{"compound": "AlCoPt", "space_group": "Pnma", "method": "DFT-PBEsol", "density [g/cm3]": 11.99, "mean nearest-neighbor separation [Å]": 2.496, "lattice parameter along the a axis [Å]": 5.357, "length of lattice vector b [Å]": 3.744, "cell parameter along the c axis [Å]": 7.758, "minimum nearest-neighbour distance for Pt [Å]": 2.553}
{"compound": "RbYO2", "space_group": "R-3m", "method": "DFT-PBEsol", "density [g/cm3]": 5.121, "mean nearest-neighbor separation [Å]": 2.447, "lattice parameter along the a axis [Å]": 3.462, "cell parameter along the c axis [Å]": 19.34, "⟨d⟩ from the Y site to its 6 NNs [Å]": 2.300, "experiment": "a = 3.48, c = 19.5 Å (α-NaFeO2 type)"}
{"compound": "Ga3NbV4", "space_group": "I4/mmm", "method": "DFT-r2SCAN", "density [g/cm3]": 7.353, "mean nearest-neighbor separation [Å]": 2.594, "lattice parameter along the a axis [Å]": 4.353, "cell parameter along the c axis [Å]": 12.06, "⟨d⟩ from the V site to its 14 NNs [Å]": 2.824}
{"compound": "NbZrGe2O8", "space_group": "P-42m", "method": "DFT-r2SCAN", "density [g/cm3]": 5.880, "mean nearest-neighbor separation [Å]": 1.925, "lattice parameter along the a axis [Å]": 4.912, "cell parameter along the c axis [Å]": 5.354, "⟨d⟩ from the Nb site to its 4 NNs [Å]": 1.883}
{"compound": "La4CoBi2", "space_group": "P21/m", "method": "DFT-r2SCAN", "density [g/cm3]": 7.607, "mean nearest-neighbor separation [Å]": 2.691, "lattice parameter along the a axis [Å]": 6.978, "length of lattice vector b [Å]": 6.947, "cell parameter along the c axis [Å]": 9.917, "conventional-cell β [degrees]": 110.3}
{"compound": "Ga2Pt3Mg3", "space_group": "Immm", "method": "DFT-r2SCAN", "density [g/cm3]": 10.66, "mean nearest-neighbor separation [Å]": 2.684, "lattice parameter along the a axis [Å]": 3.847, "length of lattice vector b [Å]": 4.032, "cell parameter along the c axis [Å]": 16.03, "⟨d⟩ from the Ga site to its 12 NNs [Å]": 2.775}
{"compound": "PbIn4", "space_group": "P-3m1", "method": "DFT-PBEsol", "density [g/cm3]": 8.399, "mean nearest-neighbor separation [Å]": 3.279, "lattice parameter along the a axis [Å]": 3.365, "cell parameter along the c axis [Å]": 13.44, "⟨d⟩ from the Pb site to its 12 NNs [Å]": 3.382}
{"compound": "Be3CdSe2Te2", "space_group": "R3m", "method": "DFT-HSE06", "density [g/cm3]": 5.104, "mean nearest-neighbor separation [Å]": 2.336, "lattice parameter along the a axis [Å]": 3.975, "cell parameter along the c axis [Å]": 39.41, "⟨d⟩ from the Be site to its 4 NNs [Å]": 2.387}
{"compound": "SnLi4Sc", "space_group": "F-43m", "method": "DFT-r2SCAN", "density [g/cm3]": 2.943, "mean nearest-neighbor separation [Å]": 2.817, "lattice parameter along the a axis [Å]": 7.559, "⟨d⟩ from the Li site to its 6 NNs [Å]": 2.673}
{"compound": "Ga2Ni3Co3Nb4", "space_group": "Pm", "method": "DFT-r2SCAN", "density [g/cm3]": 9.116, "mean nearest-neighbor separation [Å]": 2.480, "lattice parameter along the a axis [Å]": 4.842, "length of lattice vector b [Å]": 7.674, "cell parameter along the c axis [Å]": 4.867, "conventional-cell β [degrees]": 119.5}
{"compound": "HfNbW2Si2", "space_group": "Amm2", "method": "DFT-r2SCAN", "density [g/cm3]": 11.99, "mean nearest-neighbor separation [Å]": 2.561, "lattice parameter along the a axis [Å]": 3.372, "length of lattice vector b [Å]": 4.592, "cell parameter along the c axis [Å]": 12.44, "⟨d⟩ from the Nb site to its 10 NNs [Å]": 2.818}
{"compound": "Ni6FeMn2", "space_group": "C2/m", "method": "DFT-r2SCAN", "density [g/cm3]": 8.346, "mean nearest-neighbor separation [Å]": 2.443, "lattice parameter along the a axis [Å]": 7.730, "length of lattice vector b [Å]": 3.679, "cell parameter along the c axis [Å]": 7.478, "conventional-cell β [degrees]": 104.3}
{"compound": "RuInO3", "space_group": "Pnma", "method": "DFT-r2SCAN", "density [g/cm3]": 7.837, "mean nearest-neighbor separation [Å]": 2.061, "lattice parameter along the a axis [Å]": 5.405, "length of lattice vector b [Å]": 7.755, "cell parameter along the c axis [Å]": 5.335, "⟨d⟩ from the In site to its 8 NNs [Å]": 2.402}
{"compound": "Ag4Cl2IBr", "space_group": "Fmm2", "method": "DFT-HSE06", "density [g/cm3]": 4.817, "mean nearest-neighbor separation [Å]": 2.677}
{"compound": "K2NiCl5", "space_group": "I4mm", "method": "DFT-r2SCAN", "density [g/cm3]": 2.383, "mean nearest-neighbor separation [Å]": 2.497, "lattice parameter along the a axis [Å]": 7.010, "cell parameter along the c axis [Å]": 8.910, "⟨d⟩ from the K site to its 10 NNs [Å]": 3.379}
{"compound": "dipotassium disulfide (KS)", "space_group": "P6_3/mmc", "system": "optimized from the NiAs prototype", "method": "DFT-r2SCAN", "density [g/cm3]": 2.071, "mean nearest-neighbor separation [Å]": 3.174, "lattice parameter along the a axis [Å]": 3.782, "cell parameter along the c axis [Å]": 9.213, "minimum nearest-neighbour distance for K [Å]": 3.174, "experiment": "KS (P-62m): density = 1.973 g/cm³"}
{"compound": "PtLi7", "space_group": "Fm-3m", "system": "+3% biaxial strain in the (001) plane", "method": "DFT-r2SCAN", "density [g/cm3]": 3.251, "maximum distance from Li to its first-shell neighbors [Å]": 2.882, "perpendicular strain ε_⊥ along the (001) normal [%]": -5.276}
{"compound": "VS2H", "space_group": "R3m", "method": "r2SCAN+D3(BJ)", "density [g/cm3]": 3.692, "mean nearest-neighbor separation [Å]": 2.093, "lattice parameter along the a axis [Å]": 3.122, "cell parameter along the c axis [Å]": 18.55, "⟨d⟩ from the V site to its 3 NNs [Å]": 1.803}
{"compound": "Co8InSiAl6", "space_group": "Fmmm", "method": "DFT-PBEsol", "density [g/cm3]": 6.949, "mean nearest-neighbor separation [Å]": 2.438, "lattice parameter along the a axis [Å]": 5.785, "length of lattice vector b [Å]": 8.035, "cell parameter along the c axis [Å]": 15.96, "⟨d⟩ from the Si site to its 8 NNs [Å]": 2.447}
{"compound": "In4Co6AgAu", "space_group": "P3m1", "method": "DFT-r2SCAN", "density [g/cm3]": 9.976, "mean nearest-neighbor separation [Å]": 2.618, "lattice parameter along the a axis [Å]": 4.408, "cell parameter along the c axis [Å]": 11.05, "Co-site bond distance averaged over the first neighbor shell [Å]": 2.850}
{"compound": "Zn3Hg2Se3Te2", "space_group": "Cm", "method": "DFT-HSE06", "density [g/cm3]": 6.520, "mean nearest-neighbor separation [Å]": 2.551, "lattice parameter along the a axis [Å]": 14.20, "length of lattice vector b [Å]": 4.278, "cell parameter along the c axis [Å]": 10.51, "conventional-cell β [degrees]": 119.6}
{"compound": "Pt2Fe", "space_group": "I4_1/amd", "system": "collinear AFM, moments changing sign from one (110) plane to the next", "method": "DFT-r2SCAN", "density [g/cm3]": 16.99, "mean nearest-neighbor separation [Å]": 2.708}
{"compound": "rock-salt HfN", "space_group": "Fm-3m", "method": "DFT-r2SCAN", "density [g/cm3]": 13.93, "mean nearest-neighbor separation [Å]": 2.256, "lattice parameter along the a axis [Å]": 4.511, "⟨d⟩ from the Hf site to its 6 NNs [Å]": 2.256, "experiment": "density = 13.6 g/cm³ (NaCl type), a = 4.52 Å (fcc)"}
{"compound": "HgSiSbAs", "space_group": "I2_12_12_1", "method": "DFT-r2SCAN", "density [g/cm3]": 6.483, "mean nearest-neighbor separation [Å]": 2.525, "lattice parameter along the a axis [Å]": 6.084, "length of lattice vector b [Å]": 6.186, "cell parameter along the c axis [Å]": 11.58, "⟨d⟩ from the Hg site to its 4 NNs [Å]": 2.739}
{"compound": "Ni3Co6NbTi2", "space_group": "R3m", "method": "DFT-r2SCAN", "density [g/cm3]": 8.701, "mean nearest-neighbor separation [Å]": 2.443, "lattice parameter along the a axis [Å]": 5.075, "cell parameter along the c axis [Å]": 18.44, "⟨d⟩ from the Nb site to its 12 NNs [Å]": 2.553}
{"compound": "Fe3Pt2Pd3", "space_group": "P-4m2", "method": "DFT-r2SCAN", "density [g/cm3]": 12.83, "mean nearest-neighbor separation [Å]": 2.694, "lattice parameter along the a axis [Å]": 3.830, "cell parameter along the c axis [Å]": 7.735, "⟨d⟩ from the Pd site to its 12 NNs [Å]": 2.720}
{"compound": "MgCd3O4", "space_group": "Cmmm", "system": "Immm order", "method": "DFT-HSE06", "density [g/cm3]": 7.251, "mean nearest-neighbor separation [Å]": 2.248, "lattice parameter along the a axis [Å]": 6.517, "length of lattice vector b [Å]": 9.215, "cell parameter along the c axis [Å]": 3.246}
{"compound": "PtIr3Ba2", "space_group": "C2/c", "method": "DFT-r2SCAN", "density [g/cm3]": 14.09, "mean nearest-neighbor separation [Å]": 2.913, "lattice parameter along the a axis [Å]": 9.650, "length of lattice vector b [Å]": 5.656, "cell parameter along the c axis [Å]": 9.675, "conventional-cell β [degrees]": 110.9}
{"compound": "Co3Pt", "space_group": "Imm2", "method": "DFT-PBEsol", "density [g/cm3]": 13.17, "mean nearest-neighbor separation [Å]": 2.500, "lattice parameter along the a axis [Å]": 2.598, "length of lattice vector b [Å]": 8.201, "cell parameter along the c axis [Å]": 4.403, "⟨d⟩ from the Pt site to its 12 NNs [Å]": 2.556}
{"compound": "copper(I) dicyanamide (CuC2N3)", "space_group": "Pnma", "method": "DFT-r2SCAN", "density [g/cm3]": 2.635, "mean nearest-neighbor separation [Å]": 1.296, "lattice parameter along the a axis [Å]": 15.33, "length of lattice vector b [Å]": 3.482, "cell parameter along the c axis [Å]": 6.120, "⟨d⟩ from the Cu site to its 2 NNs [Å]": 1.809}
{"compound": "Hg3Mn3Se2Te4", "space_group": "P3m1", "method": "DFT-PBEsol", "density [g/cm3]": 6.481, "mean nearest-neighbor separation [Å]": 2.660, "lattice parameter along the a axis [Å]": 4.434, "cell parameter along the c axis [Å]": 21.59, "⟨d⟩ from the Hg site to its 4 NNs [Å]": 2.735}
{"compound": "Pt2Ge3", "space_group": "P6_3/mmc", "method": "DFT-r2SCAN", "density [g/cm3]": 11.37, "mean nearest-neighbor separation [Å]": 2.550, "lattice parameter along the a axis [Å]": 4.058, "cell parameter along the c axis [Å]": 12.46, "Ge-site bond distance averaged over the first neighbor shell [Å]": 2.609}